Q: What does r2SCAN+SOC give for intermetallic Ru₂CuAl₃ (001) in Pmma (film thickness 12.6 Å)?
A: The density of states within about 0.2 eV of the Fermi energy is 0.594 states/eV per atom.

Q: What does r²SCAN give for a (110)-cut slab of intermetallic Sr₄Ca₃ (approx. thickness: 10 Å, orientation: {110} (parent cubic basis), substitution: Y for outermost Ca)?
A: The density of states within about 0.2 eV of the Fermi energy is 1.670 states/eV per atom.

Task: estimate the rev-vdW-DF2 result for an isolated sheet of CGeInV in R3m (N = 4 layers).
Answer: density of states within about 0.2 eV of the Fermi energy 0.378 states/eV per atom

Q: What does r²SCAN give for intermetallic SrSc₂In₃ (101) in P4/mmm (film thickness 13.8 Å)?
A: The density of states within about 0.2 eV of the Fermi energy is 0.652 states/eV per atom.